Compound & Case & Functional & Remark & Arrhenius activation energy of the reaction from the adsorbed state (250 °C) [eV] & Log10 of the prefactor of the reaction from the adsorbed state in s⁻¹ (250 °C) & Log10 of the rate constant of the reaction from the adsorbed state in s⁻¹ (250 °C) & Log10 of the reverse rate constant in s⁻¹ (250 °C) & Arrhenius activation energy of desorption of the gaseous product (250 °C) [eV] & Log10 of the prefactor of desorption of the gaseous product in s⁻¹ (250 °C) \\
\hline
methyl-functionalized amorphous SiO2 (model of SiOCH) with 2.8 Si-CH3/nm² and 1.4 OH/nm² & reaction C2H3O2* + H2 → AcOH + H* at a full inhibitor layer of acetic acid (bound by AcOH + OH* → C2H3O2* + H2O; 0.7 per nm²), 1.45 nm² periodic slab, gas held at 10 Pa & transition-state theory on r2SCAN+rVV10 & this method missed its lab check on layers' densities and losses; one patch of a glass that a learned potential made; the slab may have a lower form & 1.49 & 9.6 & -4.7 & 5.1 & 0.35 & 16.1 \\